DFT results

Q: What does r²SCAN give for an O atom (bonded to 3 Ga; 3.84 Å from the defect) at interstitial H (charge -1; as a hydroxyl; nearest metals Ga at 2.4 Å, Ga at 2.7 Å, Ga at 3.6 Å, Ga at 3.7 Å and Ga at 3.7 Å) in amorphous Ga2O3 (remark: not checked against measurements; a learned potential made the glass; metals trap two of the electrons, and in HSE06 such forms are almost never as stable as charge +1; without the cell's charged background, about 0.2 eV higher per unit of positive charge; with the core hole its sign may differ)?
A: The initial-state O 1s core-level shift (CLS) from the mean O binding energy in the defect-free film is -0.19 eV and the O 1s binding energy shift without final-state effects, relative to the same atom in the absence of the defect is 0.04 eV.

Task: estimate the RPBE//rev-vdW-DF2 result for the reaction AlH(CH3)Cl* → Al(CH3)Cl* + H* on Al-terminated γ-TiAl(110) (remark: this method puts whole depositions too far uphill).
Answer: energy of reaction with all species adsorbed separately -0.42 eV

Q: What does GGA-PBEsol give for layered hexagonal (held flat) AlN with Mg on 8.33% of the cation sites and Ti on 8.33% of the cation sites (clamped to the wurtzite phase's (0001) plane at 0% biaxial strain, one quasi-random Al40Mg4Ti4N48 cell) (remark: not checked against measurements)?
A: The energy above the wurtzite film is 283.0 meV per formula unit.

Q: What does PBEsol ΔSCF on r²SCAN+rVV10 geometries give for a C atom (bonded to H and 2 C, and to Ru of the surface; C-C 1.42 to 1.51 Å, C-surface Ru 2.17 Å) of intact adsorbed thiophene on (2×2)-O_hcp/Ru(0001) at θ_O = 0.25 (coverage 0.99 per nm²) (remark: its lab check passed, but had no case like this; partly dissociated, with a bond stretched by over 18%; a bond of the surface opens)?
A: The C 1s binding energy (referenced to the Fermi level, calibrated to one measured line) is 283.97 eV.

Q: What does HSE06 give for the Si_i defect in quartz (O2Si) [P3_221, trigonal] (net spin 1 μB at charge +3 and 0 μB at charge +2) (remark: one charge is never the lowest (negative U); an unsure charge correction)?
A: The mass-weighted displacement ΔQ between charge states +3 and +2 is 3.59 amu^½ Å and the maximum ionic displacement between the +3 and +2 charge states is 0.29 Å.

Task: estimate the transition-state theory on r²SCAN+rVV10 result for the reaction Mo(CO)6 → Mo(CO)5* + CO on hydroxylated monoclinic ZrO2(-111) with 4.5 bridging OH nm⁻² (1.33 nm² cell, gas at 10 Pa) (remark: this method missed its lab check on sticking probabilities).
Answer: Arrhenius activation energy of the surface reaction starting from the adsorbed state at 250 °C 1.01 eV, log10 A (s⁻¹), reaction from the adsorbed state, 250 °C 12.6, log10 k_fwd (k_fwd in s⁻¹, adsorbed reactant) at 250 °C 2.9, log10 of the rate constant of the reverse reaction in s⁻¹ at 250 °C 6.5 and log10 of the reactive uptake coefficient at 250 °C -8.3

Q: What does ωB97M-V//ωB97X-D3(BJ) give for the gas-phase dissociative ionization e⁻ + ICl2 → ICl + Cl⁺ + 2 e⁻ (remark: not checked against measurements)?
A: The thermodynamic threshold (T = 0 K) is 13.81 eV.

Q: What does r²SCAN+rVV10 give for w-AlN:(Zn,O) with Zn substituting 2.08% of cations and O substituting 2.08% of anions (stress-free, one quasi-random Al47ZnN47O cell)?
A: The mean Bader net atomic charge on aluminum is 2.50 e, the mean Bader net atomic charge on zinc is 1.10 e, the mean Bader net atomic charge on nitrogen is -2.49 e and the mean Bader net atomic charge on oxygen is -1.73 e.